Within HSE06 on r2SCAN geometries, an O atom (bonded to 2 In, 1 Ga and 1 Zn; to 1 In, 1 Ga and 1 Zn without the defect; 2.54 Å from the defect) at interstitial H (charge -1; as H on metal; nearest metals Zn at 1.6 Å, Zn at 1.7 Å, In at 3.2 Å, In at 3.2 Å and Ga at 3.3 Å) in amorphous InGaZnO4 (remark: such values missed their lab check; a learned potential made the glass; usually not the lowest form at this charge) is found to have a quadrupole coupling C_Q of ¹⁷O of -2.36 MHz.
Within HSE06 on r2SCAN geometries, an O atom (bonded to 1 In and 3 Zn; 2.97 Å from the defect) at an O vacancy holding one H (charge -1; as H on metal; the missing O was bonded to 1 In and 3 Zn; nearest metals In at 1.4 Å, Zn at 1.8 Å, Zn at 2.1 Å, Zn at 2.7 Å and Zn at 3.3 Å) in amorphous indium zinc oxide with an atomic In:Zn ratio of 1:3 (remark: such values missed their lab check; a learned potential made the glass; it may ionize in a larger cell; metals trap two of the electrons, and in HSE06 such forms are almost never as stable as charge +1) is found to have a quadrupole coupling C_Q of ¹⁷O of 2.81 MHz.
Within HSE06 on r2SCAN geometries, an O atom (bonded to 2 In and 2 Zn at 2.02 to 2.14 Å) in amorphous In-Ga-Zn oxide (In:Ga:Zn = 2:1:2) (defect-free, quenched sample 3) (remark: such values missed their lab check; a learned potential made the glass) is found to have a quadrupole coupling C_Q of ¹⁷O of -1.55 MHz.
Within r²SCAN, an O atom (bonded to 1 In, 1 Ga and 1 Zn; to 1 In, 1 Ga and 2 Zn without the defect; 3.86 Å from the defect) at interstitial H (charge -1; as a hydroxyl; nearest metals Zn at 2.4 Å, Zn at 2.5 Å, Zn at 2.6 Å, Ga at 2.6 Å and Zn at 3.0 Å) in amorphous InGaZnO_x (In/Ga/Zn molar ratio 1/3/6) (remark: such values missed their lab check; a learned potential made the glass; metals trap two of the electrons, and in HSE06 such forms are almost never as stable as charge +1; includes a lasting rearrangement of the glass) is found to have a quadrupole coupling C_Q of ¹⁷O of -3.73 MHz and a field-gradient asymmetry η of 0.28.